Simulation summary

formula  space group  functional  remark  result
P-6m2 MoP(10-10) on Cmcm TiSi2(010)  -  r2SCAN+rVV10  -  separation work 3.14 J m⁻²; shortest interfacial contact distance 2.33 angstrom; Φ(MoP) − Φ(TiSi$_{2}$) 1.60 eV
rock-salt HoN(100) covered by cubic ZrC(100), coincidence cell 2  -  r2SCAN+rVV10  -  shortest interfacial contact distance 2.53 angstrom; interface dipole barrier 0.788 eV
Zn$_{0.375}$Cd$_{0.625}$S$_{0.0625}$Se$_{0.9375}$/AlAs$_{0.5}$Sb$_{0.5}$ interface grown on ZnS$_{0.3125}$Te$_{0.6875}$(110)  -  HSE06 + SOC  this method failed a lab check: barrier for electrons  band offset CBM(AlAs$_{0.5}$Sb$_{0.5}$) − CBM(Zn$_{0.375}$Cd$_{0.625}$S$_{0.0625}$Se$_{0.9375}$) 0.822 eV
F-43m TbNiSb(110) on I-42d CuInSe2(101)  -  r2SCAN+rVV10  -  separation work 1.43 J m⁻²; shortest interfacial contact distance 2.36 angstrom; interface dipole barrier -1.10 eV
La$_{0.5}$Bi$_{0.5}$ScO$_{3}$/LaScO$_{3}$ interface grown on La$_{0.5}$Bi$_{0.5}$ScO$_{3}$(001)  -  a dielectric-dependent hybrid + SOC  -  band offset VBM(La$_{0.5}$Bi$_{0.5}$ScO$_{3}$) − VBM(LaScO$_{3}$) 0.763 eV; calculated energy gap of La$_{0.5}$Bi$_{0.5}$ScO$_{3}$ 3.84 eV; calculated energy gap of LaScO$_{3}$ 6.18 eV
CsCl-type HoHg(110) covered by tetragonal Sn(100)  -  r2SCAN+rVV10  -  separation work 1.84 J m⁻²; shortest interfacial contact distance 3.06 angstrom; Φ(Sn) − Φ(HoHg) 0.323 eV
cubic MgTe$_{2}$(100) covered by cubic LaNi$_{2}$(100)  -  r2SCAN+rVV10  this method failed a lab check: work of separation  separation work 3.00 J m⁻²
I4/m XeIF7(001) on I-4 Cu2ZnSnS4(001)  -  r2SCAN+rVV10  -  separation work 0.794 J m⁻²; shortest interfacial contact distance 1.84 angstrom; interface dipole barrier 3.66 eV
Fddd Sc2Se3(001) on Fd-3m Ge(110)  -  r2SCAN+rVV10  -  separation work 1.11 J m⁻²; shortest interfacial contact distance 2.51 angstrom; interface dipole barrier -0.449 eV
L12 ScAl3  Pm-3m  DFT (r2SCAN)  -  r2SCAN work of adhesion W$_{ad}$ to α-Al₂O₃(0001) 0.83 J m⁻²
cubic K$_{2}$Se(110) covered by cubic ScNiSb(110)  -  r2SCAN+rVV10  -  separation work 0.906 J m⁻²; shortest interfacial contact distance 2.43 angstrom; interface dipole barrier 2.45 eV
tetragonal NbP(101) covered by orthorhombic Ag$_{3}$Sn(100)  -  r2SCAN+rVV10  -  separation work 1.91 J m⁻²; shortest interfacial contact distance 2.49 angstrom; Φ(Ag$_{3}$Sn) − Φ(NbP) 0.104 eV
hexagonal Ba$_{4}$Ta$_{2}$O$_{9}$(10$\bar{1}$2) deposited on orthorhombic Mg$_{2}$SiO$_{4}$(100)  -  r2SCAN+rVV10 with HSE06 band edges  -  band offset VBM(Ba$_{4}$Ta$_{2}$O$_{9}$) − VBM(Mg$_{2}$SiO$_{4}$) 0.671 eV; band offset CBM(Ba$_{4}$Ta$_{2}$O$_{9}$) − CBM(Mg$_{2}$SiO$_{4}$) -0.510 eV
trigonal GaPO$_{4}$(0001) deposited on rhombohedral Sr$_{3}$P$_{2}$O$_{8}$(0001)  -  r2SCAN+rVV10 with HSE06 band edges  -  band offset VBM(GaPO$_{4}$) − VBM(Sr$_{3}$P$_{2}$O$_{8}$) -0.355 eV; band offset CBM(GaPO$_{4}$) − CBM(Sr$_{3}$P$_{2}$O$_{8}$) -1.18 eV
ZnGa$_{2}$O$_{4}$(001) (spinel type)/Ag(111) interface  -  r2SCAN+rVV10  this method failed a lab check: a work of adhesion's change between two substrates  ideal work of separation (W$_{sep}$) 1.00 J m⁻²; work of adhesion (limited to the metal's work of cohesion) 1.00 J m⁻²; wetting angle θ 101 deg
R-3m Ge4As2Te7(0001) on Pm-3m BaSnO3(100)  -  r2SCAN+rVV10  -  separation work 0.480 J m⁻²; shortest interfacial contact distance 3.10 angstrom; interface dipole barrier -0.796 eV